Calculated properties

compound; case; functional; remark; result
tetragonal (P42/nmc) ZrO2 with Al on 6.25% of the cation sites and Ta on 6.25% of the cation sites; stress-free, one quasi-random Zr28Al2Ta2O64 cell; HSE06 on r2SCAN+rVV10 geometries; not checked against measurements; theoretical bandgap energy (counting any defect levels) 5.41 eV
rutile-type TiO₂ with 1 substitutional Sc on the Ti sublattice and 1 interstitial H per 16-formula-unit cell; most stable arrangement identified, P1 cell fully relaxed at 0 GPa; HSE06 on r2SCAN+rVV10 geometries; "not checked against measurements; the rutile cell can't hold a distortion that may lower it"; theoretical bandgap energy 3.47 eV
Al-doped wurtzite ZnO with Al on 8.33% of cation sites and charge-compensating vacancies on 4.17% of cation sites; relaxed lattice parameters and positions (zero stress), one Zn₄₂Al₄O₄₈ SQS, no configurational averaging; HSE06; this method missed its lab check; theoretical bandgap energy (counting any defect levels) 2.42 eV
ZrO₂:Y (Pca2₁, 6.25% cation-site substitution, 1.56% of O sites vacant for charge balance); (001) film, equibiaxial strain +2%, one SQS realization, cell contents Zr₃₀Y₂O₆₃; HSE06 on r2SCAN+rVV10 geometries; not checked against measurements; theoretical bandgap energy (counting any defect levels) 4.82 eV